First-principles data

HfTiZnN (130) surface in Cmcm, no. 63
functional: DFT-r2SCAN
surface formation energy: 1.77 J m-2

Cs2Al2O(PO4)2 in P-1, no. 2
functional: DFT-r2SCAN
net spin moment: 0.00 μ_B/atom

NaSCN in Pnma, no. 62
functional: r2SCAN+rVV10
theoretical density: 1.86 g/cm³
E_compound − E_competing phases: 66 meV/atom
E_coh per atom: 4.63 eV/atom
experiment: density = 1.73 g/cm³ (rhombic, 293 K)

Cu3Ti3S8 in R-3m, no. 166
functional: the RPA on a reaction (on r2SCAN's orbitals, with some energies from r2SCAN)
remark: from its rivals
RPA average voltage vs. Li down to 0.05 V: 1.49 V

Mn5Ga6 in C2/m, no. 12
functional: DFT-r2SCAN
E_f: -0.18 eV/atom

Mn5Ga2Al in I4/mmm, no. 139
functional: DFT-r2SCAN
net spin moment: 0.00 μ_B/atom

Nb5Pd4As4 in I4/m, no. 87
functional: DFT-PBEsol
G: 67 GPa
Young modulus: 181 GPa

Ba2OTe in P4/nmm, no. 129
functional: diffusion Monte Carlo on cohesion (with LDA's fixed nodes, against r2SCAN)
DMC correction to E_coh: -0.04 eV/atom